{"formula": "a-Al₂O₃/a-SiO₂ stack", "case": "Al atom (bonded to 4 O at 1.76 to 1.91 Å and 1 F at 2.02 Å; bonded to the added F; 2.0 Å into the amorphous Al2O3 from the interface) at an O vacancy with added F (charge +1; 0.3 Å into the amorphous Al2O3 from the interface) in a stack", "xc": "PBEsol ΔSCF on HSE06 geometries", "remark": "atoms' shifts narrowly missed their lab check; one small model of the interface; includes a wider rearrangement of the stack; the frozen core made Al's shifts 12% off in test molecules", "core-level Al 2p binding-energy shift (relative to the same atom without the defect) [eV]": 1.57, "initial-state part of the Al 2p shift (relative to the same atom without the defect) [eV]": 1.63, "final-state (screening) part of the Al 2p shift (relative to the same atom without the defect) [eV]": -0.06}
{"formula": "alpha-Al₂O₃", "sg": "#167", "case": "complex formed by a native oxygen interstitial and carbon at the aluminum position, charge +1, atom: Al with 5 O at 1.81 to 1.94 Å, 3.8 Å from the defect", "xc": "PBEsol ΔSCF on r2SCAN geometries", "remark": "such values missed their lab check, which had only other elements", "core-level Al 2p binding-energy shift (relative to the perfect crystal) [eV]": 0.78}
{"formula": "AlN", "case": "interstitial carbon atom, charge -2, atom: Al with 1 C at 1.80 Å and 3 N at 1.89 to 1.92 Å, 1.8 Å from the defect", "xc": "r2SCAN ΔSCF", "remark": "such values missed their lab check, which had only other elements", "core-level Al 2p binding-energy shift (relative to the perfect crystal) [eV]": -2.27, "initial-state part of the Al 2p shift (relative to the perfect crystal) [eV]": -2.07, "final-state (screening) part of the Al 2p shift (relative to the perfect crystal) [eV]": -0.20}
{"formula": "anatase (TiO₂)", "case": "complex formed by an interstitial hydrogen atom and aluminum at the titanium position, charge 0, atom: Al with 6 O at 1.85 to 1.96 Å, part of the defect", "xc": "PBEsol ΔSCF on r2SCAN geometries", "remark": "such values missed their lab check, which had only other elements", "core-level Al 2p binding-energy shift (relative to Al on Ti's site at charge -1) [eV]": 0.08}